crystal	case	functional	remark	total net spin on platinum atoms [electrons]	total net spin on silicon atoms [electrons]
Si-I	point defect Pt_{i}, +1 charge state, S = 1/2, approximate C2h symmetry	DD-PBE0 on HSE06 geometries	probably depends on the cell's size	0.05	0.95